{"compound": "LiNbO3-type lithium metatantalate", "system": "at T = 300 K", "method": "r2SCAN", "100 × F_cubic/F_harmonic at classical thermal displacements": 15, "% of heat-carrying phonon scattering from 4ph processes": 7, "tunnelling contribution as a percentage of thermal conductivity": 6}
{"compound": "praseodymium orthoarsenate", "space_group": "I41/a", "system": "at T = 600 K", "method": "r2SCAN", "100 × F_cubic/F_harmonic at classical thermal displacements": 20, "% of heat-carrying phonon scattering from 4ph processes": 6, "tunnelling contribution as a percentage of thermal conductivity": 9}
{"compound": "tetragonal palladium monosulfide", "system": "at T = 600 K", "method": "r2SCAN", "100 × F_cubic/F_harmonic at classical thermal displacements": 21, "% of heat-carrying phonon scattering from 4ph processes": 21, "tunnelling contribution as a percentage of thermal conductivity": 2}
{"compound": "Bi2O7Sr2", "space_group": "Imma", "system": "at T = 300 K", "method": "r2SCAN", "100 × F_cubic/F_harmonic at classical thermal displacements": 16, "% of heat-carrying phonon scattering from 4ph processes": 21, "tunnelling contribution as a percentage of thermal conductivity": 24}